* interstitial In near the interface of amorphous Al2O3 on amorphous InGaZn4O7, 1.6 Å into the amorphous InGaZn4O7 from interface 2, bonded to 5 O at charge +3, bonded to 4 O + 1 Zn at charge +1: DFT (r2SCAN) (remark: one site in one model; one charge is only metastable; the glass itself may hold the carrier; includes a wider rearrangement of the stack; the defect moves or rebonds away from this site; not converged with the cell's size; the same calculation in HSE06 missed its lab check) thermodynamic charge-state transition energy (+2/+1) measured from the valence band top of amorphous InGaZn$_{4}$O$_{7}$ 1.37 eV